Calculated properties

Compound & Case & Method & Remark & Result \\
\hline
amorphous In-Ga-Zn-O (In:Ga:Zn = 1:1:4) & O atom (bonded to 4 Zn; 3.10 Å from the defect) at an O vacancy holding one H (charge +1; as H on metal; the missing O was bonded to 1 In and 2 Zn; nearest metals Zn at 1.7 Å, Zn at 1.7 Å, Zn at 2.8 Å, In at 3.0 Å and In at 3.3 Å) & r²SCAN & not checked against measurements; a learned potential made the glass; includes a lasting rearrangement of the glass; without the cell's charged background, about 0.2 eV higher per unit of positive charge; with the core hole its sign may differ & initial-state O 1s core-level binding energy shift relative to the O average in the defect-free film 0.15 eV; initial-state contribution to the O 1s binding energy shift, referenced to the same atom with no defect present -0.49 eV \\
otherwise clean Si(111)-2×2 with adatoms & reaction Br* + H* → HBr(g) (recombinative desorption) at an adatom and the nearest rest atom (Ge-Br and Ge-H), simulation cell of area 1.54 nm² & RPBE//r2SCAN+rVV10 & r2SCAN+rVV10 missed its lab check on barriers; no saddle was found & reaction barrier 1.37 eV \\
amorphous oxide of Ga and Zn in the atomic ratio 1:1 & Ga atom (bonded to 4 O at 1.82 to 1.91 Å) (the lower in coupling of 2 such), defect-free quenched configuration #3 & r²SCAN & such values missed their lab check; a learned potential made the glass & ⁷¹Ga quadrupole coupling C_Q (eQV_zz/h) 16.2 MHz; quadrupole asymmetry parameter η 0.41 \\
Si(110) with adsorbed H covering the rest of the surface & band of the rock of CH3 bonded to Si (mixed with the wag of SiH2 bonded to C and Si; Si-C stretch of CH3 bonded to Si; the lower in wavenumber of 2 such; one mode per cell) at the reacting site after the step SiH3CH3(g) → SiH2CH3* + H* (at two bonded surface atoms (bare Si and bare Si)), simulation cell of 1.3 nm² & GGA-PBEsol & not checked against measurements; the product may have lower forms & per-cell infrared absorption intensity for light polarized normal to the surface 11 km/mol \\